Computed values

an undercoordinated C atom with three Si neighbours near the interface of 4H-SiC/SiO2 on the polar faces of the 4H-SiC (0.8 Å into the 4H-SiC from interface 2, the C face, (000-1), of 4H-SiC against SiO2, total charge +1, reaction: among the atoms of C-H + H on an anion, a step that breaks O-H and forms C-H) was studied in HSE06 + transition-state theory with a kT/h prefactor (remark: one path at one site in one model; a more direct path may be much lower; this method missed its lab check), where its common logarithm of the zero-point-corrected back-reaction rate in s⁻¹ at 125 °C equals 8.4 and its common logarithm of the zero-point-corrected back-reaction rate in s⁻¹ at 400 °C equals 10.5.
Within HISS + transition-state theory with a kT/h prefactor, a Si dangling bond (backed by two Si and one Ge, a centre of the Pb family) near the interface of SiO2 on Si0.5Ge0.5(001) strained to Si (0.9 Å into the Si0.5Ge0.5 from interface 1, total charge 0, reaction: Si-H + H2O → Si-OH + H2) (remark: one path at one site in one model; not checked against measurements) is found to have a common logarithm of the zero-point-corrected back-reaction rate in s⁻¹ at 125 °C of -12.4 and a common logarithm of the zero-point-corrected back-reaction rate in s⁻¹ at 400 °C of -1.8.
Within RPBE + transition-state theory with a kT/h prefactor, a two-Al-backed O dangling-bond trap near the amorphous Al2O3/single-layer MoS2 interface (1.6 Å into the amorphous Al2O3 from interface 1, total charge 0, reaction: O-H + H′2 → O-H′ + HH′) (remark: one path at one site in one model; an end point may not be fully relaxed; more than one step, with one saddle converged; not checked against measurements) is found to have a common logarithm of the zero-point-corrected back-reaction rate in s⁻¹ at 125 °C of -4.2 and a common logarithm of the zero-point-corrected back-reaction rate in s⁻¹ at 400 °C of 3.0.
oxygen vacancy (V_O) in the vicinity of the SiO2/Si(001) interface (5.9 Å into the amorphous SiO2 from interface 1, total charge 0, reaction: Si-Si + a free H atom → Si• + H-Si, or a bridge of H) was studied in r²SCAN+rVV10 + transition-state theory with a kT/h prefactor (remark: one path at one site in one model; more than one step, with one saddle converged; r2SCAN's zero-point terms may not suit the hybrids; not checked against measurements), where its common logarithm of the zero-point-corrected back-reaction rate in s⁻¹ at 125 °C equals 2.5 and its common logarithm of the zero-point-corrected back-reaction rate in s⁻¹ at 400 °C equals 7.0.
oxygen vacancy (V_O) in the vicinity of the HfSiO4/Si(001) interface (0.4 Å into the amorphous HfSiO4 from interface 1, the upper (001) face of Si against HfSiO4, total charge +2, reaction: H in the O vacancy + H on a nearby anion → the vacancy + H2) was studied in r²SCAN + transition-state theory with a kT/h prefactor (remark: one path at one site in one model; not checked against measurements), where its common logarithm of the zero-point-corrected back-reaction rate in s⁻¹ at 125 °C equals 4.6 and its common logarithm of the zero-point-corrected back-reaction rate in s⁻¹ at 400 °C equals 8.2.
Within r²SCAN + transition-state theory with a kT/h prefactor, a near-interfacial In DB backed by one O and two P in the Al2O3/InP(001) heterostructure (In-terminated substrate) (0.5 Å into the InP from interface 1, the upper cation-terminated (001) face of InP against Al2O3, total charge +1, reaction: In-H → bare In + H in a nearby bond) (remark: one path at one site in one model; the bonds that change differ from those named; not checked against measurements) is found to have a common logarithm of the zero-point-corrected back-reaction rate in s⁻¹ at 125 °C of 5.0 and a common logarithm of the zero-point-corrected back-reaction rate in s⁻¹ at 400 °C of 8.4.
Within HISS + transition-state theory with a kT/h prefactor, V_O near the interface of amorphous HfO2 deposited on monolayer WS2 (6.1 Å into the amorphous HfO2 from interface 1, total charge 0, reaction: the O vacancy + H2 → 2 H on its cations) (remark: one path at one site in one model; the H2 is bound to the site; not checked against measurements) is found to have a common logarithm of the zero-point-corrected back-reaction rate in s⁻¹ at 125 °C of -10.4 and a common logarithm of the zero-point-corrected back-reaction rate in s⁻¹ at 400 °C of -0.7.
a Ge dangling bond (backed by three Ge) near the interface of HfO2 on Ge(001) (0.7 Å into the Ge from interface 2, the lower (001) face of Ge against HfO2, total charge 0, reaction: Ge-H + HF → Ge-F + H2) was studied in HISS + transition-state theory with a kT/h prefactor (remark: one path at one site in one model; an end point may not be fully relaxed; more than one step, with one saddle converged; HSE06 and r2SCAN have different tops; not checked against measurements), where its common logarithm of the zero-point-corrected back-reaction rate in s⁻¹ at 125 °C equals 3.5 and its common logarithm of the zero-point-corrected back-reaction rate in s⁻¹ at 400 °C equals 7.6.
Within LC-ωPBE + transition-state theory with a kT/h prefactor, a Ge dangling bond (backed by three Si) near the interface of SiO2 on relaxed Si0.75Ge0.25(001) (0.5 Å into the Si0.75Ge0.25 from interface 2, total charge 0, reaction: Ge• + H2O → Ge-OH + H) (remark: one path at one site in one model; the released atom ends up bonded, not free; the products have a lower arrangement; not checked against measurements) is found to have a common logarithm of the zero-point-corrected back-reaction rate in s⁻¹ at 125 °C of 5.0 and a common logarithm of the zero-point-corrected back-reaction rate in s⁻¹ at 400 °C of 8.5.
an O vacancy near the interface of HfO2 on Ga-terminated GaAs(001) (0.1 Å into the GaAs from interface 1, the upper cation-terminated (001) face of GaAs against HfO2, total charge 0, reaction: the O vacancy + H2 → 2 H on its cations) was studied in HISS + transition-state theory with a kT/h prefactor (remark: one path at one site in one model; the products have a lower arrangement; not checked against measurements), where its common logarithm of the zero-point-corrected back-reaction rate in s⁻¹ at 125 °C equals -4.2 and its common logarithm of the zero-point-corrected back-reaction rate in s⁻¹ at 400 °C equals 3.0.
an N dangling bond (backed by two Si) near the interface of Si2N2O on Si(001) (4.7 Å into the amorphous Si2N2O from interface 2, total charge 0, reaction: N• + H2 → N-H + H) was studied in r²SCAN+rVV10 + transition-state theory with a kT/h prefactor (remark: one path at one site in one model; the released atom ends up bonded, not free; r2SCAN's zero-point terms may not suit the hybrids; not checked against measurements), where its common logarithm of the zero-point-corrected back-reaction rate in s⁻¹ at 125 °C equals 1.6 and its common logarithm of the zero-point-corrected back-reaction rate in s⁻¹ at 400 °C equals 6.5.
Within HSE06 + transition-state theory with a kT/h prefactor, oxygen vacancy (V_O) in the vicinity of the HfO2/Si(001) interface (1.1 Å into the amorphous HfO2 from interface 1, the upper (001) face of Si against HfO2, total charge 0, reaction: the O vacancy + H2 → 2 H on its cations) (remark: one path at one site in one model; the bonds that change differ from those named; an end point may not be fully relaxed; more than one step, with one saddle converged; the path dips below its end; not checked against measurements) is found to have a common logarithm of the zero-point-corrected back-reaction rate in s⁻¹ at 125 °C of 0.3 and a common logarithm of the zero-point-corrected back-reaction rate in s⁻¹ at 400 °C of 5.7.
trivalent Ge center back-bonded to two Ge atoms and one O atom near the Ge(001)/Al2O3 interface (0.3 Å into the Ge from interface 2, the lower (001) face of Ge against Al2O3, total charge 0, reaction: Ge-H → H in one of that atom's back bonds) was studied in r²SCAN + transition-state theory with a kT/h prefactor (remark: one path at one site in one model; the products have a lower arrangement; not checked against measurements), where its common logarithm of the zero-point-corrected back-reaction rate in s⁻¹ at 125 °C equals 9.6 and its common logarithm of the zero-point-corrected back-reaction rate in s⁻¹ at 400 °C equals 11.2.
oxygen vacancy (V_O) close to the interface between amorphous ZrO2 and amorphous Al2O3 (0.9 Å into the amorphous Al2O3 from interface 1, total charge +2, reaction: H in the O vacancy + H on a nearby anion → the vacancy + H2) was studied in HSE06 + transition-state theory with a kT/h prefactor (remark: one path at one site in one model; an end point may not be fully relaxed; may include a change elsewhere in the stack; the products have a lower arrangement; not checked against measurements), where its common logarithm of the zero-point-corrected back-reaction rate in s⁻¹ at 125 °C equals 3.8 and its common logarithm of the zero-point-corrected back-reaction rate in s⁻¹ at 400 °C equals 7.8.
an arsenic dangling bond backed by two Ga atoms and one As atom, near an Al2O3/GaAs(001) (As-terminated) interface (1.6 Å into the GaAs from interface 2, the lower As-terminated (001) face of GaAs against Al2O3, total charge 0, reaction: As-H → H in one of that atom's back bonds) was studied in r²SCAN + transition-state theory with a kT/h prefactor (remark: one path at one site in one model; the bonds that change differ from those named; not checked against measurements), where its common logarithm of the zero-point-corrected back-reaction rate in s⁻¹ at 125 °C equals 0.1 and its common logarithm of the zero-point-corrected back-reaction rate in s⁻¹ at 400 °C equals 5.5.
Within LC-ωPBE + transition-state theory with a kT/h prefactor, trivalent Si center back-bonded to two Si atoms and one O atom near the Si(001)/Al2O3 interface (0.6 Å into the Si from interface 2, the lower (001) face of Si against Al2O3, total charge 0, reaction: Si• + NH3 → Si-NH2 + H) (remark: one path at one site in one model; the bonds that change differ from those named; the released atom ends up bonded, not free; not checked against measurements) is found to have a common logarithm of the zero-point-corrected back-reaction rate in s⁻¹ at 125 °C of -1.7 and a common logarithm of the zero-point-corrected back-reaction rate in s⁻¹ at 400 °C of 4.5.
missing N atom near the interface of an Al2SiO5 film on GaN(0001) (6.2 Å into the GaN from interface 2, the N face, (000-1), of GaN against Al2SiO5, total charge +2, reaction: H in the N vacancy → the vacancy + H on a nearby anion) was studied in HISS + transition-state theory with a kT/h prefactor (remark: one path at one site in one model; the products have a lower arrangement; not checked against measurements), where its common logarithm of the zero-point-corrected back-reaction rate in s⁻¹ at 125 °C equals 2.1 and its common logarithm of the zero-point-corrected back-reaction rate in s⁻¹ at 400 °C equals 6.8.
Within HISS + transition-state theory with a kT/h prefactor, an O vacancy near the interface of GeO2 on Ge(001) (model 2) (1.5 Å into the Ge from interface 1, total charge +1, reaction: Ge-H-Ge → Ge-Ge + H on a nearby anion) (remark: one path at one site in one model; the products have a lower arrangement; not checked against measurements) is found to have a common logarithm of the zero-point-corrected back-reaction rate in s⁻¹ at 125 °C of -7.0 and a common logarithm of the zero-point-corrected back-reaction rate in s⁻¹ at 400 °C of 1.4.
Within r²SCAN+rVV10 + transition-state theory with a kT/h prefactor, a Si dangling bond back-bonded to three N atoms near the interface of Si3N4 on the polar faces of Al0.25Ga0.75N (5.1 Å into the amorphous Si3N4 from interface 2, the N face, (000-1), of Al0.25Ga0.75N against Si3N4, total charge 0, reaction: Si• + NH3 → Si-NH2 + H) (remark: one path at one site in one model; the bonds that change differ from those named; not checked against measurements) is found to have a common logarithm of the zero-point-corrected back-reaction rate in s⁻¹ at 125 °C of 9.3 and a common logarithm of the zero-point-corrected back-reaction rate in s⁻¹ at 400 °C of 11.0.